Calculated properties

compound; symmetry; system; method; remark; result
monoclinic Sr4WO7 (strontium tungsten oxide); P2_1; (001) slab; the study of a molecule's splitting in DFT (r²SCAN, on a path from the gas that only a learned potential relaxed); on (001); barrier to splitting gaseous H2 in r2SCAN 0 eV
tetragonal Y2NiSb2 (yttrium nickel antimonide); P-4m2; (001) slab; DFT (r2SCAN); on (001), next to Sb and Y; "barrier to splitting gaseous H2 in r2SCAN 1.12 eV; barrier to splitting adsorbed H2 in r2SCAN 1.27 eV; transition-state energy for splitting H2 in r2SCAN 1.12 eV; energy of H2's fragments side by side in r2SCAN 1.06 eV"
half-Heusler PtScSb (100) surface; F-43m; -; the study of a molecule's splitting in DFT (r²SCAN, on a path from the gas that only a learned potential relaxed); on (100); barrier to splitting gaseous H2 in r2SCAN 0 eV
rhombohedral Ru5Os3PdPt intermetallic; R-3m; (0001) slab; DFT (r2SCAN); on (0001), with the saddle 0.22 eV below the gas; barrier to splitting gaseous H2 in r2SCAN 0 eV